Relaxed structures from a DFT study of an ordered monolayer of the thiol C6H6S (R-SH → RS* + H*, R = phenyl, H* on a surface anion) on bare anatase TiO2(101)

They can include metastable forms, forms that only their symmetry keeps from distorting, and reference structures, such as a clean host or a free molecule. Many lattices were held, and may come from another functional. Learned potentials proposed many of the starting structures, and made any amorphous part.

A slab (12 C, 12 H, 32 O, 2 S and 16 Ti atoms), relaxed in rev-vdW-DF2 with the first 12 atoms held:
74
Lattice="1.8875 5.1237 0 -7.5501 0 0 0 0 36" pbc="T T F"
O -3.777 1.525 1
O -0.002 1.525 1
O -5.664 3.627 1.66
O -1.889 3.627 1.66
Ti -3.776 3.12 1.879
Ti -0.001 3.12 1.879
Ti -3.777 0.345 2.408
Ti -0.002 0.345 2.408
O -3.777 5.083 2.402
O -0.002 5.083 2.402
O -3.776 2.171 3.378
O -0.001 2.171 3.378
O -5.66 5.036 4.471
O -1.887 5.033 4.485
Ti -3.774 1.645 5.322
Ti 0.002 1.66 5.338
O -5.659 2.067 5.395
O -1.888 2.071 5.395
O -3.773 3.568 5.982
O 0.002 3.564 5.98
Ti -5.658 3.948 6.042
Ti -1.889 3.927 6.085
O -3.762 0.627 6.894
O -0.012 0.625 6.886
O -5.659 3.542 8.016
O -1.882 3.537 8.054
Ti -3.775 0.201 8.813
Ti 0.004 0.216 8.859
O -5.658 0.608 8.909
O -1.89 0.601 8.958
O -3.77 2.093 9.54
O 0 2.091 9.523
Ti -5.654 2.498 9.574
Ti -1.889 2.445 9.7
O -5.66 4.272 10.416
O -1.903 4.3 10.436
O -5.681 2.046 11.525
O -1.855 2.094 11.642
Ti -1.908 3.915 12.323
O -3.786 4.265 12.446
Ti -5.656 3.89 12.457
O -0.009 4.308 12.472
Ti -5.682 1.118 13.06
O -3.817 0.59 13.238
O 0.021 0.606 13.25
Ti -1.91 0.972 13.324
O -5.656 2.742 13.912
O -1.92 2.84 13.999
H -2.267 3.091 14.894
H 0.106 2.312 15.384
S -2.039 0.26 15.591
H -2.402 5.111 15.845
S -3.558 4.443 16.178
C -0.094 2.069 16.426
C -1.055 1.113 16.775
H -6.217 3.493 17.119
C 0.605 2.74 17.424
H -3.828 1.207 17.707
C -3.337 4.699 17.925
C -1.256 0.809 18.134
H -1.963 0.029 18.41
C -4.368 0.567 18.408
H -4.695 3.114 18.467
C 0.361 2.483 18.775
C -4.041 3.901 18.831
C -0.566 1.502 19.125
H 0.895 3.035 19.551
C -4.185 0.722 19.783
H -3.474 1.469 20.139
H -0.748 1.263 20.177
C -3.899 4.102 20.203
C -3.015 5.066 20.689
H -4.474 3.483 20.897
H -4.77 0.082 21.764

A slab (12 C, 12 H, 32 O, 2 S and 16 Ti atoms), relaxed in rev-vdW-DF2 with the first 12 atoms held:
74
Lattice="1.8875 5.1237 0 -7.5501 0 0 0 0 36" pbc="T T F"
O -3.777 1.525 1
O -0.002 1.525 1
O -5.664 3.627 1.66
O -1.889 3.627 1.66
Ti -3.776 3.12 1.879
Ti -0.001 3.12 1.879
Ti -3.777 0.345 2.408
Ti -0.002 0.345 2.408
O -3.777 5.083 2.402
O -0.002 5.083 2.402
O -3.776 2.171 3.378
O -0.001 2.171 3.378
O -5.661 5.035 4.473
O -1.886 5.033 4.482
Ti -3.774 1.646 5.319
Ti 0.003 1.659 5.337
O -5.659 2.066 5.395
O -1.888 2.071 5.393
O -3.774 3.569 5.979
O 0.003 3.562 5.98
Ti -5.658 3.946 6.046
Ti -1.889 3.924 6.084
O -3.761 0.63 6.89
O -0.011 0.625 6.887
O -5.656 3.544 8.023
O -1.884 3.54 8.048
Ti -3.775 0.21 8.804
Ti 0.01 0.224 8.856
O -5.657 0.614 8.907
O -1.888 0.607 8.955
O 0.004 2.096 9.517
O -3.772 2.095 9.552
Ti -5.652 2.505 9.59
Ti -1.887 2.447 9.699
O -5.649 4.28 10.423
O -1.905 4.309 10.422
O -5.705 2.058 11.551
O -1.838 2.116 11.63
Ti -1.903 3.952 12.304
Ti -5.658 3.91 12.454
O -3.785 4.283 12.461
O 0.001 4.342 12.457
Ti -5.682 1.138 13.102
O -3.807 0.633 13.181
O 0.019 0.612 13.284
Ti -1.907 1.003 13.317
O -5.654 2.774 13.937
O -1.883 2.874 13.975
H -2.239 3.204 14.841
H -0.005 2.357 15.407
S -2.17 0.306 15.581
H -4.799 3.904 15.909
S -3.616 4.57 15.924
C -0.223 2.108 16.444
C -1.178 1.137 16.773
H 1.128 3.584 17.175
H -3.978 1.347 17.416
C 0.434 2.794 17.458
C -3.477 4.84 17.678
C -4.511 0.721 18.136
C -1.397 0.835 18.13
H -4.805 3.239 18.262
H -2.108 0.054 18.393
C -4.156 4.04 18.603
C 0.185 2.527 18.805
C -0.727 1.527 19.136
C -4.314 0.893 19.507
H 0.704 3.088 19.587
H -3.608 1.651 19.846
C -3.993 4.254 19.97
H -0.921 1.278 20.183
C -5.004 0.112 20.432
H -4.549 3.633 20.678
H -4.856 0.265 21.503
